DFT results

[r²SCAN] Li2SrSnS4 (I-42m), +2.4% uniaxial strain along [100]: frequency of the lowest Γ-point optical mode (negative values denote imaginary frequencies) = 95.87 cm^-1, mean electronic dielectric constant ε∞ = 4.646, mean long-wavelength refractive index = 2.155
[DFT-LDA] Ba2ZrTiO6 (P4mm), on the lattice of Pb2ZrTiO6: frequency of the lowest Γ-point optical mode (negative values denote imaginary frequencies) = -63.15 cm^-1, mean electronic dielectric constant ε∞ = 5.528, mean long-wavelength refractive index = 2.351, birefringence n∥ − n⊥ relative to the optic axis = -0.092
[PET-MAD-S 1.6 (machine-learned potential)] ordered Si0.5Ge0.25Sn0.25 (P-4m2, No. 115), under biaxial strain of -1% in the (110) plane: frequency of the lowest Γ-point optical mode (negative values denote imaginary frequencies) = 85.95 cm^-1
[DFT-LDA] MgTi (R-3m, No. 166): frequency of the lowest Γ-point optical mode (negative values denote imaginary frequencies) = 119.2 cm^-1
[SevenNet-l3i5+D3(BJ) (machine-learned potential)] LuScO2Br2 (P4mm), -3.6% biaxial strain in the (001) plane: frequency of the lowest Γ-point optical mode (negative values denote imaginary frequencies) = 61.41 cm^-1
[PET-OMat-S (machine-learned potential)] Cu2O (Pn-3m, No. 224), under biaxial strain of -1.5% in the (001) plane: frequency of the lowest Γ-point optical mode (negative values denote imaginary frequencies) = 60.95 cm^-1
[MACE-MPA-0 (machine-learned potential)] LaIr3Ge2 (P6/mmm), -1.5% uniaxial strain along [1-100]: frequency of the lowest Γ-point optical mode (negative values denote imaginary frequencies) = 44.08 cm^-1
[GGA-PBEsol] YBi2O4Cl (P4/mmm, No. 123), under biaxial strain of +1.5% in the (110) plane: frequency of the lowest Γ-point optical mode (negative values denote imaginary frequencies) = 53.83 cm^-1, mean electronic dielectric constant ε∞ = 5.666, mean long-wavelength refractive index = 2.380
[GGA-PBE] alpha-Ti (P63/mmc), +0.5% biaxial strain in the (0001) plane: frequency of the lowest Γ-point optical mode (negative values denote imaginary frequencies) = 134.1 cm^-1
[DFT-LDA] Ge2Si (C2/m, No. 12), 8 GPa: frequency of the lowest Γ-point optical mode (negative values denote imaginary frequencies) = 81.73 cm^-1
[GGA-PBE] Ba2SiN2Cl2 (C2/m, No. 12), in the unit cell of Sr2SiN2Cl2: frequency of the lowest Γ-point optical mode (negative values denote imaginary frequencies) = 70.56 cm^-1, mean electronic dielectric constant ε∞ = 3.883, mean long-wavelength refractive index = 1.970
[PET-OMat-S (machine-learned potential)] ordered Sn0.125Si0.875 (P-43m, No. 215), uniaxial strain ∥ [110]: +1.5%, transverse dimensions constant: frequency of the lowest Γ-point optical mode (negative values denote imaginary frequencies) = 99.81 cm^-1
[rev-vdW-DF2] AlBNAs (P3m1, No. 156): frequency of the lowest Γ-point optical mode (negative values denote imaginary frequencies) = -36.25 cm^-1
[EAM (force field)] Co2NiCu (Imm2, No. 44): frequency of the lowest Γ-point optical mode (negative values denote imaginary frequencies) = 127.2 cm^-1
[PET-MAD-S 1.6 (machine-learned potential)] Au3Zn2 (R-3m, No. 166): frequency of the lowest Γ-point optical mode (negative values denote imaginary frequencies) = 28.76 cm^-1
[r²SCAN] Al2NP (R3m, No. 160), uniaxial strain ∥ [1-100]: +1%, transverse dimensions constant: frequency of the lowest Γ-point optical mode (negative values denote imaginary frequencies) = 162.2 cm^-1
[PBE+D3(BJ)] WMoS2Se2 (P-6m2, No. 187), under biaxial strain of +3% in the (0001) plane: frequency of the lowest Γ-point optical mode (negative values denote imaginary frequencies) = 30.39 cm^-1
[revPBE] rutile (TiO2), under biaxial strain of -1% in the (001) plane: frequency of the lowest Γ-point optical mode (negative values denote imaginary frequencies) = -125.3 cm^-1, mean electronic dielectric constant ε∞ = 7.881, mean long-wavelength refractive index = 2.807 [lab value: unstrained TiO2 (rutile, P42/mnm): electronic permittivity = 7.37 (weighted mean over directions), refractive index = 2.58 (single crystal, at 633 nm)]
[DFT-LDA] ordered Ga0.5Al0.5Sb (R3m, No. 160), under biaxial strain of +2% in the (0001) plane: frequency of the lowest Γ-point optical mode (negative values denote imaginary frequencies) = 47.21 cm^-1
[r2SCAN+rVV10] PdSeS (P21/c, No. 14), uniaxial strain ∥ [001]: +1%, transverse dimensions constant: frequency of the lowest Γ-point optical mode (negative values denote imaginary frequencies) = 23.80 cm^-1
[PET-OMat-S (machine-learned potential)] PtPdGeSi (Pm, No. 6): frequency of the lowest Γ-point optical mode (negative values denote imaginary frequencies) = 47.00 cm^-1
[PET-OMat-S (machine-learned potential)] YMnSi (P4/nmm, No. 129): frequency of the lowest Γ-point optical mode (negative values denote imaginary frequencies) = 129.1 cm^-1
[PET-OMat-S (machine-learned potential)] La3MnAl2O9 (P4/mmm): frequency of the lowest Γ-point optical mode (negative values denote imaginary frequencies) = 61.41 cm^-1
[MACE-MPA-0+D3(BJ) (machine-learned potential)] SnZnO2 (P4mm, No. 99): frequency of the lowest Γ-point optical mode (negative values denote imaginary frequencies) = 138.9 cm^-1
[MACE-MPA-0 (machine-learned potential)] Ba2NbPbO6 (P4/mmm, No. 123): frequency of the lowest Γ-point optical mode (negative values denote imaginary frequencies) = -237.8 cm^-1
[rigid-ion Morse (force field)] ZrO2 (Pca21): frequency of the lowest Γ-point optical mode (negative values denote imaginary frequencies) = 183.8 cm^-1
[SevenNet-0+D3(BJ) (machine-learned potential)] LaBiAl2O6 (R32, No. 155): frequency of the lowest Γ-point optical mode (negative values denote imaginary frequencies) = -95.20 cm^-1
[GGA-PBE] YAuAl (F-43m, No. 216): frequency of the lowest Γ-point optical mode (negative values denote imaginary frequencies) = 132.3 cm^-1
[GGA-PBE] ZrPtS4, 2D sheet: frequency of the lowest Γ-point optical mode (negative values denote imaginary frequencies) = -119.5 cm^-1
[DFT-LDA] Ge3Si (P3m1): frequency of the lowest Γ-point optical mode (negative values denote imaginary frequencies) = 53.33 cm^-1
[GGA-PBE] SnS2 (I-42d, No. 122): frequency of the lowest Γ-point optical mode (negative values denote imaginary frequencies) = 63.11 cm^-1
[PET-OMat-S (machine-learned potential)] ordered Cd0.5Zn0.5O (Pmc21, No. 26): frequency of the lowest Γ-point optical mode (negative values denote imaginary frequencies) = 55.09 cm^-1